Relaxed structures from a DFT study of an O vacancy near the interface of HfO2/SiO2 on Si(110)

They can include metastable forms and reference structures, such as a clean host or a free molecule. Learned potentials proposed many of the starting structures, and made any amorphous part.

A periodic cell (H4Hf34O129Si122, charge -1, net moment 1 μB), relaxed in r2SCAN:
289
Lattice="10.8885 0 0 0 11.549 0 -0.6497 0.8591 35.8661" pbc="T T T"
Si 2.427 5.834 0.144
Si 8.032 5.977 0.245
Si 6.731 7.957 0.232
Si 2.56 9.845 0.247
Si 6.775 3.937 0.316
Si 1.202 7.889 0.307
Si 7.931 10.011 0.319
Si 1.244 0.208 0.543
Si 6.521 0.348 0.503
Si 8.117 2.027 0.497
Si 2.603 2.109 0.453
Si 1.13 3.919 0.485
Si 3.96 5.95 2.046
Si 5.382 4.051 2.248
Si 9.357 5.965 2.232
Si 5.336 7.896 2.159
Si 3.915 9.787 2.208
Si 9.356 9.836 2.244
Si 3.963 2.161 2.349
Si 10.749 7.898 2.266
Si 5.213 0.188 2.385
Si 10.786 0.156 2.434
Si 9.458 2.084 2.392
Si 10.717 4.041 2.385
Si 2.63 5.984 4.074
Si 6.659 7.895 4.13
Si 6.684 0.181 4.222
Si 8.026 2.113 4.246
Si 2.583 2.153 4.243
Si 1.249 4.086 4.227
Si 6.7 4.066 4.201
Si 8.042 5.992 4.173
Si 1.227 7.888 4.184
Si 2.6 9.792 4.182
Si 8.037 9.803 4.192
Si 1.287 0.186 4.277
Si 3.972 5.997 6.046
Si -0.102 0.201 6.149
Si 5.333 0.209 6.133
Si 3.987 2.144 6.13
Si -0.111 4.079 6.129
Si 5.334 4.071 6.116
Si 9.412 6.001 6.088
Si -0.093 7.904 6.132
Si 5.325 7.915 6.065
Si 3.978 9.834 6.103
Si 9.421 9.83 6.116
Si 9.427 2.141 6.156
Si 1.302 0.213 8.022
Si 1.297 4.076 8.005
Si 6.698 4.078 8.039
Si 2.659 5.997 8.021
Si 8.023 6.026 7.976
Si 1.299 7.93 8.04
Si 6.688 7.949 7.976
Si 8.047 9.859 8.037
Si 6.694 0.249 8.05
Si 2.644 2.15 8.057
Si 8.066 2.161 8.092
Si 2.665 9.839 8.066
Si 9.457 6.049 9.81
Si -0.1 4.144 9.864
Si 4.066 6.012 9.946
Si 5.418 7.929 9.948
Si -0.122 11.776 9.862
Si 5.34 0.275 9.978
Si 3.92 2.207 10.043
Si 9.476 2.175 10.005
Si 5.395 4.062 10.006
Si -0.065 7.96 9.951
Si 4.036 9.872 10.024
Si 9.422 9.858 9.957
Si 1.179 0.299 11.758
Si 6.953 4.031 11.825
Si 8.322 5.917 11.829
Si 2.693 6.108 11.848
Si 6.866 7.824 11.815
Si 1.373 8.027 11.835
Si 2.321 2.361 11.855
Si 1.066 4.412 11.858
Si 8.1 9.824 11.93
Si 6.736 11.792 11.871
Si 8.206 2.063 12.011
Si 2.638 9.986 11.95
Si 10.244 5.499 13.226
Si 5.427 4.121 13.52
Si 5.182 0.486 13.617
Si 3.837 2.396 13.565
Si 4.111 6.024 13.742
Si 5.445 7.99 13.656
Si -0.071 11.632 13.71
Si 0.074 7.709 13.751
Si 9.527 9.582 13.834
Si 4.177 9.946 13.769
Si 9.232 1.777 14.203
O 1.292 11.766 14.694
H 5.848 0.833 14.883
Si 9.734 3.978 14.914
O 6.381 8.204 14.997
O 3.293 2.814 15.109
O 5.646 3.987 15.204
O 3.508 5.502 15.236
O 0.874 7.809 15.221
H 8.317 4.271 15.298
O 8.749 9.306 15.281
O 8.184 1.259 15.397
O 3.863 9.684 15.392
Si 4.111 4.067 15.813
Si 7.274 9.148 15.939
O 6.746 10.677 16.136
Si 1.256 11.514 16.274
O 0.406 10.15 16.476
Si 7.538 0.458 16.647
Si 0.903 8.612 16.61
Si 3.442 9.885 16.916
O 0.498 1.172 16.982
O 2.694 11.329 16.985
Si 10.429 4.379 17.133
O 2.4 8.669 17.238
O 4.04 3.939 17.408
O 9.203 5.406 17.444
O 7.197 8.446 17.384
O 6.5 1.343 17.558
O -0.103 7.992 17.695
O 8.719 11.526 17.663
O 0.824 5.095 17.877
O 10.191 3.06 18.075
O 4.52 9.882 18.139
Si 0.388 1.916 18.39
O 6.906 5.912 18.736
Si 8.497 5.793 18.794
O 1.844 2.349 18.987
Si 6.47 1.778 19.128
O 8.877 7.357 19.217
Hf 6.754 7.976 19.206
Si 10.41 7.952 19.245
Hf 3.596 3.698 19.303
O 7.201 3.183 19.352
Si 1.075 5.387 19.481
Hf 9.098 11.09 19.517
O -0.133 0.954 19.63
O 2.66 5.445 19.672
O 4.674 7.874 19.705
Si 4.165 9.463 19.688
O 4.954 2.013 19.767
O 0.45 6.836 19.944
O 7.668 9.625 19.932
O 7.245 0.622 20.013
O 10.351 9.388 20.005
O 2.676 9.811 20.149
O 8.876 5.01 20.155
O 0.428 4.25 20.447
O 4.909 4.816 20.529
Hf 6.886 4.552 20.758
O 5.199 10.08 20.773
Hf 1.543 1.486 21.063
O 2.933 2.952 21.122
O 6.641 6.746 21.071
Hf 4.475 6.673 21.49
Hf 6.877 10.767 21.636
O 9.001 11.272 21.56
O 3.104 12.033 21.79
Hf 10.023 4.654 21.931
Hf 4.516 2.093 21.965
O 3.041 7.973 22.046
O 0.666 11.197 22.01
O 6.31 3.055 22.079
O 9.503 7.423 22.137
Hf 2.423 10.008 22.157
Hf 9.945 9.419 22.261
O 7.991 5.006 22.573
O 7.758 9.211 22.65
O 5.588 12.002 22.629
O 9.383 2.869 22.7
O 0.956 2.163 22.829
O 3.348 5.576 22.81
Hf 7.691 7.117 22.849
O 0.489 5.523 22.971
O 0.895 8.772 22.963
Hf 10.084 0.874 23.235
O 5.557 7.403 23.162
Hf 1.726 6.965 23.459
O 3.696 2.886 23.725
Hf 7.519 2.914 23.755
O 3.714 10.027 23.78
O 8.162 0.959 23.872
O 9.765 10.495 23.921
O 5.922 4.675 24.472
Hf 3.957 4.822 24.544
O 6.217 10.129 24.637
Hf 4.908 11.688 24.579
Hf 1.85 2.296 24.742
Hf 4.801 8.505 24.656
O 5.998 1.873 24.807
O 8.288 6.696 24.78
O 3.269 7.116 24.853
O 0.131 1.158 25.016
O 3.069 0.772 25.261
O 2.027 4.274 25.28
O 0.63 6.794 25.36
Hf 8.216 10.538 25.398
O 7.907 3.511 25.658
Hf 7.095 5.439 26.038
O 5.819 7.085 26.023
O 9.623 9.188 25.995
Hf 9.746 7.317 26.136
O 8.827 12.027 26.474
O 4.451 9.232 26.627
O 5.2 11.799 26.642
Hf 6.401 2.334 26.75
O 3.85 5.407 26.66
Hf 1.703 5.677 26.811
O 1.55 2.048 26.892
Hf -0.156 12.07 27.047
O 7.314 9.855 27.076
O 4.356 2.564 27.185
Hf 3.206 0.796 27.418
O 6.193 4.26 27.433
O 8.525 6.134 27.356
O 1.696 10.835 27.374
Hf 4.421 7.329 27.484
O 0.095 4.664 27.566
O 2.405 7.542 27.614
Hf 5.677 10.208 27.94
O -0.161 7.408 27.99
Hf 1.084 9.038 28.266
Hf 4.346 4.171 28.429
O 10.339 10.445 28.449
O 6.771 1.6 28.517
O -0.481 1.752 28.487
O 2.408 4.557 28.483
Hf 0.992 3.037 28.708
O 5.336 8.49 28.95
Hf 9.734 5.666 28.991
O 4.859 6.047 29.046
O 4.248 11.438 29.026
O 2.6 1.843 29.267
O 8.219 4.615 29.742
O 7.999 11.273 29.671
Si 9.468 10.617 29.817
Si 7.275 1.142 29.971
O 0.156 4.339 30.128
O 1.715 8.975 30.069
O 4.67 3.291 30.306
O 9.171 9.135 30.282
Hf 4.074 1.144 30.604
O 8.311 2.18 30.617
O 9.722 6.725 30.662
Hf 5.336 7.201 30.653
O -0.496 11.444 30.847
O 5.998 0.901 30.924
Si 8.149 3.725 31.082
O 7.203 7.519 31.061
Si 8.765 7.891 31.209
O 3.973 8.397 31.367
Si 2.376 8.469 31.48
O 0.411 2.288 31.584
Si 0.036 3.874 31.697
Si 5.173 4.027 31.718
O 4.807 5.575 31.723
O 1.795 7.003 31.848
O 6.769 3.882 31.896
Si -0.236 0.87 32.096
O 9.376 4.051 32.115
O 3.273 11.73 32.101
O 1.102 4.629 32.64
O 9.005 8.364 32.735
O 1.962 9.471 32.666
O 4.405 3.051 32.787
O 9.276 1.101 32.9
Si 1.291 6.177 33.139
Si 2.262 10.992 33.13
O 0.849 11.762 33.075
O -0.179 6.622 33.602
Si 9.595 7.681 34.06
Si 4.362 3.015 34.428
O 2.286 6.403 34.416
Si 8.979 1.137 34.485
O 2.75 10.925 34.678
O 8.432 6.873 34.836
O 8.159 2.478 34.893
O 2.818 3.027 34.897
O 5.13 4.371 34.907
H 5.176 8.794 34.906
O 8.206 11.309 34.872
O 5.054 1.65 34.97
O -0.605 8.82 34.975
O -0.481 1.245 35.192
H -0.438 4.598 35.191

A periodic cell (H4Hf34O129Si122, charge -2), relaxed in r2SCAN:
289
Lattice="10.8885 0 0 0 11.549 0 -0.6497 0.8591 35.8661" pbc="T T T"
Si 2.443 5.869 0.15
Si 6.758 7.996 0.244
Si 2.578 9.879 0.249
Si 6.795 3.974 0.331
Si 8.053 6.012 0.273
Si 1.215 7.923 0.31
Si 7.957 10.052 0.329
Si 1.267 0.247 0.547
Si 6.544 0.388 0.507
Si 2.63 2.147 0.461
Si 8.141 2.066 0.508
Si 1.147 3.949 0.48
Si 3.975 5.982 2.06
Si 5.358 7.926 2.168
Si 3.933 9.816 2.212
Si 5.403 4.086 2.257
Si 9.373 5.997 2.262
Si 10.768 7.931 2.274
Si 9.375 9.87 2.26
Si 5.231 0.221 2.385
Si 10.809 0.19 2.44
Si 9.477 2.119 2.406
Si 3.982 2.197 2.361
Si 10.739 4.077 2.382
Si 2.648 6.009 4.087
Si 6.692 0.201 4.233
Si 1.257 4.12 4.231
Si 6.712 4.092 4.215
Si 8.062 6.014 4.21
Si 1.241 7.909 4.199
Si 6.67 7.91 4.153
Si 2.618 9.815 4.194
Si 8.048 9.824 4.207
Si 1.302 0.212 4.293
Si 8.034 2.134 4.259
Si 2.593 2.185 4.251
Si 5.336 0.219 6.145
Si 3.988 2.156 6.146
Si -0.097 4.081 6.146
Si 5.342 4.083 6.129
Si 3.966 6.003 6.083
Si 9.421 6.002 6.142
Si 5.336 7.913 6.09
Si 3.986 9.833 6.129
Si 9.427 9.832 6.136
Si -0.098 0.215 6.159
Si 9.428 2.151 6.175
Si -0.085 7.91 6.15
Si 1.293 0.213 8.037
Si 6.682 7.918 8.015
Si 8.043 9.831 8.05
Si 6.701 0.226 8.063
Si 2.638 2.152 8.067
Si 8.069 2.156 8.116
Si 1.258 4.06 8.058
Si 6.698 4.074 8.062
Si 2.641 5.972 8.064
Si 8.05 6.006 8.06
Si 1.291 7.914 8.072
Si 2.65 9.835 8.084
Si 9.477 5.994 9.927
Si -0.138 11.755 9.877
Si 3.95 2.158 10.036
Si 9.482 2.168 10.027
Si 5.375 4.049 10.013
Si -0.048 4.102 9.976
Si 3.991 5.964 10.03
Si -0.084 7.925 9.979
Si 5.344 7.897 9.955
Si 9.416 9.833 9.971
Si 5.346 11.783 9.986
Si 3.995 9.846 10.055
Si 2.374 2.261 11.813
Si 6.937 4.034 11.816
Si 6.8 7.849 11.802
Si 1.167 11.791 11.771
Si 2.587 5.95 11.932
Si 8.231 5.97 11.896
Si 1.296 7.892 11.895
Si 8.081 9.83 11.93
Si 6.766 11.807 11.862
Si 8.228 2.097 12.046
Si 2.555 9.882 11.973
Si 1.029 4.153 12.06
Si 5.419 4.097 13.508
Si 5.193 0.452 13.579
Si 3.853 2.349 13.556
Si 5.404 7.991 13.654
Si 4.138 9.931 13.743
Si -0.111 11.749 13.725
Si 4.088 5.995 13.763
Si -0.044 7.771 13.799
Si 9.524 9.697 13.831
Si 9.404 5.903 13.957
Si 9.298 1.995 14.254
Si 10.61 3.971 14.651
O 1.282 11.772 14.69
H 5.869 0.756 14.847
H 8.339 6.331 14.915
O 6.353 8.305 14.973
O 3.341 2.755 15.116
O 5.679 3.951 15.187
O 0.878 7.874 15.207
O 3.543 5.465 15.277
O 8.743 9.388 15.279
O 8.227 1.43 15.432
O 3.879 9.737 15.388
Si 4.148 4.018 15.807
Si 7.264 9.232 15.909
O 6.78 10.771 16.136
Si 1.258 11.537 16.268
O 0.409 10.179 16.518
Si 7.569 0.562 16.627
Si 0.921 8.643 16.608
Si 3.452 9.926 16.905
O 0.502 1.193 16.974
Si 10.401 4.36 16.997
O 2.697 11.363 16.984
O 2.423 8.7 17.229
O 9.102 5.32 17.333
O 4.091 3.894 17.408
O 7.17 8.51 17.352
O 6.5 1.402 17.55
O -0.061 7.994 17.696
O 8.73 11.604 17.662
O 0.715 5.14 17.862
O 10.17 3.077 18.027
O 4.53 9.925 18.134
Si 0.368 1.954 18.365
Si 8.485 5.766 18.708
O 6.889 5.92 18.718
O 1.83 2.383 18.975
Si 6.466 1.806 19.12
O 8.872 7.345 19.124
Si 10.402 7.947 19.227
Hf 6.765 7.987 19.155
Hf 3.577 3.726 19.278
O 7.201 3.204 19.364
Si 1.025 5.385 19.441
Hf 9.1 11.114 19.493
O -0.141 0.989 19.619
O 2.616 5.45 19.608
O 4.681 7.903 19.687
Si 4.164 9.49 19.67
O 4.952 2.033 19.77
O 7.657 9.636 19.921
O 7.237 0.637 19.998
O 0.412 6.827 19.966
O 10.326 9.386 19.989
O 8.871 5.037 20.11
O 2.669 9.824 20.127
O 0.419 4.24 20.437
O 4.894 4.861 20.51
Hf 6.879 4.597 20.73
O 5.171 10.109 20.782
Hf 1.532 1.53 21.033
O 2.928 2.984 21.113
O 6.639 6.782 21.057
Hf 4.485 6.712 21.47
O 8.998 11.297 21.541
Hf 6.869 10.785 21.605
O 3.094 12.063 21.762
Hf 4.516 2.116 21.929
Hf 10.014 4.692 21.893
O 3.044 8.005 22.037
O 0.659 11.225 21.987
O 6.296 3.099 22.07
O 9.491 7.453 22.114
Hf 2.418 10.043 22.127
Hf 9.94 9.447 22.237
O 7.984 5.04 22.547
O 5.59 12.033 22.612
O 9.377 2.905 22.68
O 7.757 9.245 22.652
O 0.95 2.188 22.816
O 3.348 5.609 22.791
Hf 7.686 7.149 22.83
O 0.48 5.558 22.945
O 0.889 8.799 22.938
Hf 10.08 0.903 23.208
O 5.556 7.436 23.151
Hf 1.722 6.994 23.432
O 3.692 2.911 23.711
Hf 7.516 2.948 23.729
O 3.704 10.065 23.761
O 8.161 0.992 23.858
O 9.767 10.529 23.904
O 5.919 4.71 24.458
Hf 3.954 4.84 24.514
Hf 4.784 8.54 24.631
O 6.203 10.163 24.625
Hf 4.901 11.723 24.554
Hf 1.843 2.325 24.716
O 5.997 1.905 24.796
O 8.287 6.718 24.765
O 3.258 7.148 24.843
O 0.125 1.189 25
O 3.061 0.803 25.245
O 2.021 4.304 25.257
O 0.623 6.823 25.346
Hf 8.209 10.574 25.364
O 7.903 3.543 25.639
Hf 7.091 5.471 26.02
O 5.818 7.119 26.008
O 9.607 9.217 25.972
Hf 9.739 7.348 26.12
O 8.823 12.055 26.455
O 3.851 5.432 26.639
O 4.438 9.261 26.606
O 5.187 11.83 26.622
Hf 6.406 2.363 26.732
Hf 1.706 5.705 26.782
O 1.547 2.082 26.875
Hf -0.163 12.103 27.026
O 7.308 9.897 27.055
O 4.36 2.591 27.18
O 8.521 6.165 27.344
Hf 3.201 0.828 27.397
O 6.196 4.286 27.422
O 1.691 10.865 27.358
Hf 4.415 7.358 27.46
O 0.095 4.706 27.551
O 2.397 7.568 27.599
Hf 5.668 10.241 27.91
O -0.178 7.456 27.983
Hf 1.082 9.07 28.254
Hf 4.347 4.203 28.413
O 10.338 10.479 28.44
O 6.782 1.61 28.495
O -0.488 1.792 28.462
O 2.408 4.587 28.462
Hf 0.991 3.07 28.688
O 5.328 8.523 28.925
Hf 9.735 5.706 28.976
O 4.859 6.081 29.026
O 4.243 11.47 29.01
O 2.593 1.874 29.255
O 8.225 4.645 29.725
O 8.008 11.294 29.679
Si 9.486 10.659 29.818
Si 7.28 1.166 29.955
O 0.161 4.374 30.113
O 1.722 9.008 30.056
O 4.666 3.326 30.298
O 9.23 9.182 30.322
Hf 4.074 1.177 30.584
O 8.313 2.208 30.601
Hf 5.344 7.241 30.626
O 9.719 6.755 30.655
O -0.479 11.51 30.828
O 5.998 0.935 30.904
O 7.21 7.582 31.02
Si 8.157 3.755 31.065
Si 8.775 7.927 31.21
O 3.983 8.433 31.349
Si 2.386 8.506 31.467
O 0.427 2.332 31.585
Si 0.045 3.916 31.684
Si 5.18 4.063 31.707
O 4.825 5.614 31.702
O 1.807 7.042 31.843
O 6.777 3.913 31.877
Si -0.223 0.916 32.093
O 9.382 4.085 32.098
O 3.28 11.771 32.092
O 1.112 4.672 32.626
O 1.979 9.51 32.653
O 4.42 3.101 32.79
O 8.98 8.369 32.75
O 9.291 1.143 32.902
Si 1.303 6.217 33.136
Si 2.274 11.029 33.124
O 0.858 11.793 33.064
O -0.17 6.658 33.591
Si 9.604 7.707 34.071
Si 4.388 3.059 34.432
O 2.295 6.442 34.413
Si 9.005 1.18 34.492
O 2.76 10.961 34.672
O 8.185 2.52 34.901
O 2.845 3.067 34.902
O 5.159 4.413 34.909
O 8.465 6.892 34.87
H 5.208 8.834 34.914
O 8.238 11.352 34.883
O 5.083 1.693 34.968
O -0.586 8.855 34.968
O -0.448 1.291 35.185
H -0.395 4.621 35.166

A periodic cell (H4Hf34O129Si122, charge -1, net moment 1 μB), relaxed in r2SCAN:
289
Lattice="10.8885 0 0 0 11.549 0 -0.6497 0.8591 35.8661" pbc="T T T"
Si 2.427 5.868 0.15
Si 6.739 7.992 0.25
Si 2.564 9.881 0.243
Si 6.78 3.974 0.335
Si 8.041 6.012 0.271
Si 1.202 7.924 0.307
Si 7.936 10.052 0.331
Si 1.251 0.246 0.548
Si 6.524 0.389 0.511
Si 2.612 2.15 0.462
Si 8.125 2.065 0.509
Si 1.132 3.954 0.504
Si 3.956 5.981 2.064
Si 5.336 7.926 2.174
Si 3.914 9.818 2.215
Si 5.384 4.086 2.264
Si 9.361 5.995 2.265
Si 10.753 7.93 2.276
Si 9.358 9.868 2.262
Si 5.213 0.221 2.392
Si 10.792 0.188 2.442
Si 9.461 2.116 2.409
Si 3.963 2.196 2.365
Si 10.723 4.072 2.41
Si 2.626 6.005 4.101
Si 6.673 0.201 4.238
Si 6.694 4.09 4.221
Si 8.044 6.014 4.212
Si 1.222 7.909 4.204
Si 6.65 7.911 4.156
Si 2.601 9.813 4.197
Si 8.03 9.824 4.209
Si 1.28 0.206 4.297
Si 8.02 2.135 4.26
Si 2.577 2.179 4.259
Si 1.237 4.11 4.266
Si 5.324 4.082 6.134
Si 3.95 5.999 6.088
Si 9.399 6.006 6.146
Si 5.318 7.911 6.096
Si 3.971 9.832 6.131
Si 9.402 9.831 6.143
Si 5.319 0.218 6.152
Si 10.767 0.213 6.164
Si 9.408 2.15 6.181
Si 3.971 2.154 6.152
Si 10.767 4.087 6.182
Si -0.106 7.913 6.154
Si 1.271 0.213 8.041
Si 6.656 7.913 8.028
Si 6.677 0.227 8.074
Si 2.618 2.153 8.074
Si 8.049 2.155 8.121
Si 1.245 4.067 8.097
Si 6.68 4.074 8.064
Si 2.622 5.978 8.065
Si 8.033 6.006 8.062
Si 1.272 7.92 8.072
Si 2.634 9.84 8.084
Si 8.02 9.831 8.064
Si 9.463 6 9.93
Si -0.157 11.755 9.879
Si 3.933 2.161 10.036
Si 9.459 2.163 10.033
Si 5.358 4.049 10.014
Si -0.076 4.097 10.038
Si 3.966 5.958 10.035
Si -0.1 7.932 9.981
Si 5.313 7.899 9.964
Si 9.394 9.835 9.981
Si 5.326 11.785 10.001
Si 3.971 9.848 10.057
Si 2.366 2.243 11.828
Si 6.916 4.036 11.817
Si 6.775 7.861 11.8
Si 1.152 11.781 11.767
Si 8.196 5.982 11.878
Si 1.282 7.891 11.891
Si 8.069 9.835 11.946
Si 6.739 11.806 11.883
Si 8.2 2.095 12.041
Si 2.57 5.947 11.962
Si 2.545 9.879 11.98
Si 1.017 4.129 12.131
Si 5.404 4.101 13.513
Si 5.176 0.455 13.606
Si 3.844 2.353 13.568
Si 5.401 8.003 13.665
Si -0.107 11.755 13.726
Si 4.088 6.004 13.781
Si -0.047 7.79 13.8
Si 9.52 9.712 13.847
Si 4.125 9.933 13.755
Si 9.365 5.954 13.934
Si 9.282 1.981 14.232
Si 10.548 4.01 14.595
O 1.29 11.813 14.676
H 5.848 0.764 14.873
H 8.308 6.348 14.911
O 6.367 8.322 14.961
O 3.316 2.775 15.115
O 5.667 3.951 15.186
O 0.888 7.859 15.195
O 3.536 5.472 15.285
O 8.755 9.383 15.29
O 8.225 1.454 15.425
O 3.868 9.713 15.389
Si 4.14 4.024 15.82
Si 7.271 9.239 15.92
O 6.797 10.784 16.118
Si 1.273 11.546 16.254
O 0.427 10.18 16.457
Si 7.579 0.573 16.63
Si 0.924 8.644 16.593
Si 3.452 9.92 16.913
O 0.512 1.189 16.97
Si 10.473 4.399 16.995
O 2.71 11.364 16.966
O 2.416 8.699 17.232
O 9.158 5.336 17.313
O 4.089 3.893 17.412
O 7.17 8.511 17.351
O 6.504 1.407 17.543
O 8.748 11.619 17.648
O -0.082 8.017 17.667
O 0.787 5.172 17.841
O 10.224 3.103 17.986
O 4.534 9.923 18.128
Si 0.393 1.958 18.361
Si 8.512 5.763 18.692
O 6.917 5.914 18.689
O 1.852 2.377 18.971
Si 6.475 1.807 19.117
O 8.891 7.342 19.117
Hf 6.782 7.977 19.163
Si 10.412 7.964 19.21
Hf 3.596 3.726 19.297
O 7.223 3.199 19.351
Si 1.069 5.418 19.435
Hf 9.104 11.122 19.49
O -0.139 1.007 19.611
O 2.658 5.471 19.619
O 4.7 7.902 19.681
Si 4.18 9.487 19.671
O 4.964 2.037 19.767
O 0.452 6.862 19.933
O 7.671 9.637 19.906
O 7.243 0.633 19.987
O 10.338 9.402 19.969
O 8.895 5.027 20.088
O 2.685 9.824 20.124
O 0.445 4.27 20.408
O 4.92 4.852 20.507
Hf 6.905 4.59 20.723
O 5.189 10.107 20.776
Hf 1.551 1.515 21.035
O 6.661 6.774 21.039
O 2.942 2.98 21.114
Hf 4.497 6.704 21.466
O 9.01 11.299 21.532
Hf 6.882 10.782 21.606
O 3.114 12.058 21.764
Hf 4.533 2.116 21.942
Hf 10.037 4.681 21.88
O 3.059 8 22.029
O 0.675 11.22 21.977
O 6.319 3.094 22.06
O 9.511 7.454 22.093
Hf 2.437 10.036 22.128
Hf 9.958 9.447 22.227
O 8.012 5.04 22.532
O 7.772 9.238 22.631
O 5.608 12.03 22.61
O 9.394 2.896 22.665
O 0.966 2.184 22.81
O 3.362 5.603 22.785
Hf 7.708 7.146 22.819
O 0.495 5.554 22.933
O 0.906 8.797 22.933
O 5.575 7.431 23.136
Hf 10.095 0.9 23.207
Hf 1.736 6.989 23.429
O 3.707 2.911 23.709
Hf 7.534 2.942 23.725
O 3.727 10.057 23.758
O 8.18 0.991 23.859
O 9.775 10.52 23.893
O 5.935 4.71 24.447
Hf 3.969 4.843 24.515
Hf 4.809 8.531 24.627
O 6.229 10.156 24.617
Hf 4.923 11.715 24.556
Hf 1.86 2.321 24.717
O 6.01 1.904 24.787
O 8.303 6.73 24.756
O 3.278 7.142 24.832
O 0.141 1.18 24.996
O 3.081 0.798 25.243
O 2.035 4.3 25.255
O 0.638 6.818 25.339
Hf 8.231 10.565 25.37
O 7.919 3.542 25.632
Hf 7.108 5.469 26.011
O 5.83 7.113 26.001
O 9.647 9.226 25.979
Hf 9.757 7.352 26.115
O 8.835 12.051 26.458
O 3.86 5.43 26.638
O 4.459 9.258 26.601
O 5.214 11.827 26.622
Hf 6.418 2.363 26.727
Hf 1.716 5.702 26.783
O 1.56 2.075 26.871
Hf -0.148 12.094 27.026
O 7.327 9.873 27.051
O 4.37 2.587 27.174
O 8.537 6.163 27.335
Hf 3.216 0.821 27.393
O 6.203 4.29 27.408
O 1.703 10.86 27.358
Hf 4.428 7.355 27.457
O 0.106 4.696 27.55
O 2.411 7.567 27.595
Hf 5.689 10.232 27.908
O -0.159 7.444 27.978
Hf 1.093 9.065 28.252
Hf 4.359 4.198 28.408
O 10.35 10.473 28.446
O 6.788 1.637 28.5
O -0.472 1.78 28.466
O 2.42 4.581 28.46
Hf 1.002 3.065 28.683
O 5.337 8.519 28.927
Hf 9.744 5.698 28.97
O 4.869 6.076 29.024
O 4.257 11.462 29.005
O 2.603 1.865 29.25
O 8.232 4.641 29.722
O 8.009 11.3 29.657
Si 9.481 10.653 29.813
Si 7.284 1.171 29.953
O 0.169 4.364 30.115
O 1.721 9 30.06
O 4.665 3.318 30.299
O 9.201 9.179 30.312
Hf 4.079 1.167 30.577
O 8.32 2.205 30.609
O 9.728 6.753 30.648
Hf 5.343 7.235 30.625
O -0.492 11.495 30.839
O 6.004 0.932 30.903
O 7.21 7.558 31.033
Si 8.158 3.754 31.063
Si 8.773 7.918 31.202
O 3.981 8.425 31.354
Si 2.385 8.502 31.47
O 0.421 2.323 31.598
Si 0.043 3.909 31.684
Si 5.178 4.06 31.703
O 4.817 5.61 31.703
O 6.775 3.913 31.874
O 1.799 7.042 31.857
Si -0.232 0.908 32.096
O 9.381 4.087 32.099
O 3.274 11.776 32.095
O 1.104 4.666 32.636
O 8.989 8.364 32.743
O 1.979 9.508 32.657
O 4.418 3.106 32.797
O 9.281 1.136 32.908
Si 1.296 6.209 33.141
Si 2.268 11.03 33.12
O 0.847 11.787 33.076
O -0.173 6.649 33.618
Si 9.596 7.704 34.068
Si 4.372 3.065 34.432
O 2.287 6.43 34.426
Si 8.988 1.177 34.492
O 2.751 10.961 34.675
O 8.164 2.515 34.905
O 2.829 3.074 34.91
O 5.138 4.417 34.925
O 8.448 6.899 34.87
H 5.186 8.827 34.924
O 8.219 11.35 34.891
O 5.061 1.698 34.981
O -0.605 8.854 34.976
O -0.472 1.293 35.2
H -0.44 4.632 35.212
